{"formula": "monoclinic LaSrBr5", "sg": "P21/m", "xc": "r²SCAN+rVV10", "effective mass of electrons [m₀]": 12.00}
{"formula": "trigonal Ru2SrBa3O9", "sg": "P-3m1", "xc": "DFT-r2SCAN", "electron DOS effective mass [m₀]": 5.1, "effective DOS Nc (T = 300 K) [cm⁻³]": 2.9e+20, "energy offset of the next same-spin conduction band [eV]": 0.19, "effective mass (holes) [m₀]": 3.6, "hole density-of-states effective mass [m₀]": 8.2, "NV (300 K) [cm⁻³]": 5.9e+20}
{"formula": "monoclinic In4FrBr5", "sg": "C2/m", "xc": "r²SCAN+rVV10", "formation enthalpy [eV per atom]": -0.91}
{"formula": "orthorhombic CuPd2Sr2", "sg": "Immm", "xc": "DFT-r2SCAN", "principal EFG component Vzz at the Sr site [×10²¹ V/m²]": 4.75, "quadrupole asymmetry parameter for strontium": 0.81, "magnitude of e²qQ/h at the Sr site [MHz]": 35.0, "maximum strontium nuclear quadrupole resonance (NQR) frequency [MHz]": 5.51, "principal EFG component Vzz at the Pd site [×10²¹ V/m²]": 12.4, "quadrupole asymmetry parameter for palladium": 0.87}
{"formula": "trigonal BiZnAu4La2", "sg": "P-3m1", "xc": "DFT-r2SCAN", "imaginary dielectric function ε2 (interband only) at 3 eV": 11, "imaginary dielectric function ε2 (interband only) at 5 eV": 5.8}
{"formula": "tetragonal Al12PdCa2", "sg": "P4/nbm", "xc": "DFT-r2SCAN", "electron occupation of the 4d subshell per palladium atom": 9.3, "EF-referenced center of mass of the occupied Pd 4d partial DOS [eV]": -4.53, "electron occupation of the 3p subshell per aluminum atom": 2.3, "EF-referenced center of mass of the occupied Al 3p partial DOS [eV]": -3.19}
{"formula": "monoclinic VCrNaSe4", "sg": "Pm", "xc": "r²SCAN shifted to the HSE06 gap", "refractive index in the long-wavelength limit": 3.38, "ε_inf": 11.4, "real part of the complex refractive index at 589 nm": 2.99, "birefringence in the long-wavelength limit": 1.108, "optical birefringence at 589 nm": 0.637, "E_onset (direct absorption, α = 1/μm) [eV]": 0.95}
{"formula": "tetragonal ScAsTe", "sg": "P4/nmm", "xc": "DFT-r2SCAN", "remark": "metallic, and in good metals electrons carry most of the heat", "B/G ratio": 1.85, "longitudinal sound velocity [km s⁻¹]": 4.44, "speed of sound (transverse waves) [km s⁻¹]": 2.49, "vm [km s⁻¹]": 2.77, "Debye temperature TD [K]": 293, "minimum lattice thermal conductivity [W/m·K]": 0.66}
{"formula": "trigonal Ga3In6Br14", "sg": "P3", "xc": "r²SCAN+rVV10", "average QTAIM charge of In [e]": 0.75, "average QTAIM charge of Ga [e]": 1.26, "average QTAIM charge of Br [e]": -0.59}
{"formula": "orthorhombic Rh4RuLa2B4", "sg": "Fmmm", "xc": "DFT-r2SCAN", "L*": 78, "a*": 0.00, "yellowness (b*)": 7, "C* (CIELAB color)": 7}
{"formula": "monoclinic C2HAgN4O2", "sg": "P21/c", "xc": "r²SCAN+rVV10", "principal EFG component Vzz at the Ag site [×10²¹ V/m²]": 19.8, "quadrupole asymmetry parameter for silver": 0.43, "principal EFG component Vzz at the H site [×10²¹ V/m²]": 2.83, "quadrupole asymmetry parameter for hydrogen": 0.08, "magnitude of e²qQ/h at the H site [MHz]": 0.195, "maximum hydrogen nuclear quadrupole resonance (NQR) frequency [MHz]": 0.150}
{"formula": "rhombohedral Sc8PSe3S4", "sg": "R-3m", "xc": "DFT-r2SCAN", "formation enthalpy [eV per atom]": -1.97}
{"formula": "tetragonal GaZnAgCu", "sg": "P4mm", "xc": "DFT-r2SCAN", "average Bader volume of Cu [Å^3]": 12.9, "average Bader volume of Ag [Å^3]": 17.4, "average Bader volume of Zn [Å^3]": 13.1, "average Bader volume of Ga [Å^3]": 14.7}
{"formula": "Li3VO4", "sg": "Pnma", "xc": "DFT-r2SCAN", "energy offset between the first and second valence bands [eV]": 0.00}
{"formula": "trigonal Bi2Ag5O6", "sg": "P-31m", "xc": "DFT-r2SCAN", "principal EFG component Vzz at the Bi site [×10²¹ V/m²]": 5.75, "quadrupole asymmetry parameter for bismuth": 0.00, "magnitude of e²qQ/h at the Bi site [MHz]": 58.7, "maximum bismuth nuclear quadrupole resonance (NQR) frequency [MHz]": 9.78, "principal EFG component Vzz at the O site [×10²¹ V/m²]": -2.74, "quadrupole asymmetry parameter for oxygen": 0.78}
{"formula": "Ba3Al(BO3)3", "sg": "R-3", "xc": "DFT-r2SCAN", "formation enthalpy [eV per atom]": -3.04}
{"formula": "monoclinic La6CO3N2", "sg": "C2/m", "xc": "DFT-r2SCAN", "N_5d(EF) of La in states/(eV·La atom)": 0.36, "N_4f(EF) of La in states/(eV·La atom)": 0.054, "N_2p(EF) of C in states/(eV·C atom)": 0.090, "N_2p(EF) of O in states/(eV·O atom)": 0.030, "N_2p(EF) of N in states/(eV·N atom)": 0.036}
{"formula": "orthorhombic Ag5IrLa6", "sg": "Cmmm", "xc": "DFT-r2SCAN", "real part of the dielectric constant at a wavelength of 633 nm": 1.3, "imaginary dielectric function ε2(633 nm)": 15}
{"formula": "Sc2RhAg", "sg": "Fm-3m", "xc": "DFT-r2SCAN", "formation enthalpy [eV per atom]": -0.62}
{"formula": "orthorhombic AlAg2F5", "sg": "Cmcm", "xc": "DFT-HSE06", "theoretical band gap [eV]": 3.40}
{"formula": "monoclinic ZrNa2KF8", "sg": "P2/m", "xc": "DFT-r2SCAN", "nearest-neighbour spacing d(F–F) [Å]": 2.00, "Zr–F nearest-neighbor distance [Å]": 2.01, "Na–F nearest-neighbor distance [Å]": 2.23, "K–F nearest-neighbor distance [Å]": 2.64}
{"formula": "orthorhombic nickel diarsenide", "sg": "Pbca", "xc": "DFT-r2SCAN", "electron occupation of the 3d subshell per nickel atom": 8.7, "EF-referenced center of mass of the occupied Ni 3d partial DOS [eV]": -2.82, "electron occupation of the 4s subshell per arsenic atom": 1.7, "EF-referenced center of mass of the occupied As 4s partial DOS [eV]": -11.18, "electron occupation of the 4p subshell per arsenic atom": 3.4, "EF-referenced center of mass of the occupied As 4p partial DOS [eV]": -3.76}
{"formula": "tetragonal AgCuBaSb2", "sg": "P4/nmm", "xc": "r²SCAN+rVV10", "principal EFG component Vzz at the Ba site [×10²¹ V/m²]": 2.99, "quadrupole asymmetry parameter for barium": 0.00, "magnitude of e²qQ/h at the Ba site [MHz]": 17.1, "maximum barium nuclear quadrupole resonance (NQR) frequency [MHz]": 8.54, "principal EFG component Vzz at the Cu site [×10²¹ V/m²]": -1.92, "quadrupole asymmetry parameter for copper": 0.00}
{"formula": "Fe3Pd2", "sg": "P4/mmm", "xc": "DFT-r2SCAN", "calculated density [g/cm3]": 9.44}
{"formula": "hexagonal Al3CoTi2", "sg": "P63/mmc", "xc": "DFT-r2SCAN", "magnitude of e²qQ/h at the Co site [MHz]": 0.875, "maximum cobalt nuclear quadrupole resonance (NQR) frequency [MHz]": 0.187, "principal EFG component Vzz at the Al site [×10²¹ V/m²]": -1.38, "quadrupole asymmetry parameter for aluminum": 0.50, "magnitude of e²qQ/h at the Al site [MHz]": 4.90, "maximum aluminum nuclear quadrupole resonance (NQR) frequency [MHz]": 1.41}
{"formula": "Na3PtO4", "sg": "P2/c", "xc": "DFT-HSE06", "max abs(m) in Pt atomic spheres [Bohr magnetons]": 0.34, "max abs(m) in O atomic spheres [Bohr magnetons]": 0.20}
{"formula": "tetragonal Zn4Sc3Y", "sg": "P4/mmm", "xc": "DFT-r2SCAN", "reflectivity at 450 nm [%]": 47, "reflectivity at 550 nm [%]": 48, "reflectivity at 633 nm [%]": 51, "reflectivity at 650 nm [%]": 51}
{"formula": "rhombohedral Zn17MgY", "sg": "R3m", "xc": "DFT-r2SCAN", "absorption cross section per unit volume of a small sphere in water from 400 to 700 nm [μm²/μm³]": 8.0, "absorption cross section per unit volume of a small sphere in water from 700 to 1350 nm [μm²/μm³]": 3.1}
{"formula": "orthorhombic PbCsBr2Cl", "sg": "Cmcm", "xc": "r²SCAN+rVV10", "average Bader volume of Cs [Å^3]": 37.4, "average Bader volume of Pb [Å^3]": 25.1, "average Bader volume of Br [Å^3]": 41.1, "average Bader volume of Cl [Å^3]": 36.2}
{"formula": "monoclinic VInTe3", "sg": "P21/m", "xc": "r²SCAN+rVV10", "average vanadium spin moment with its induced spin polarisation included [Bohr magnetons]": 2}
{"formula": "orthorhombic Sr3GeH2", "sg": "Cmcm", "xc": "r²SCAN+rVV10", "formation enthalpy [eV per atom]": -0.62}
{"formula": "alpha-MoSi2", "sg": "I4/mmm", "xc": "DFT-r2SCAN", "absorption cross section per unit volume of a small sphere in water from 400 to 700 nm [μm²/μm³]": 3.0, "absorption cross section per unit volume of a small sphere in water from 700 to 1350 nm [μm²/μm³]": 1.3}